Computed values

monoclinic InB<sub>5</sub>N<sub>3</sub>Sb<sub>3</sub> (space group #5) / r²SCAN+rVV10 / hole mass (harmonic mean over directions) 0.230 m_e
rhombohedral Bi<sub>2</sub>FeAlO<sub>6</sub> (space group #146), +1% uniaxial strain along [0001] / DFT-PBE (remark: doubtful) / hole mass (harmonic mean over directions) 5.242 m_e
W2S3Se (space group R3m) / PBE+D3(BJ) / hole mass (harmonic mean over directions) 0.672 m_e
Ba2ZrPbO6 (space group P4/mmm) / DFT-PBEsol (remark: doubtful) / hole mass (harmonic mean over directions) 0.839 m_e
monoclinic PbGa<sub>2</sub>O<sub>4</sub> (space group #9) / DFT (LDA) (remark: doubtful) / hole mass (harmonic mean over directions) 2.181 m_e
tetragonal BaSrH<sub>4</sub> (space group #123) / TPSS / hole mass (harmonic mean over directions) 0.378 m_e
trigonal ScGaAlN<sub>3</sub> (space group #156), +1.8% shear strain between [1-100] and [11-20] / DFT-PBE / hole mass (harmonic mean over directions) 0.625 m_e / energy relative to the unstrained cell 1.592 meV/atom / shear stress 2.857 GPa
AgTe (space group Pnma) / DFT-PBE / hole mass (harmonic mean over directions) 0.793 m_e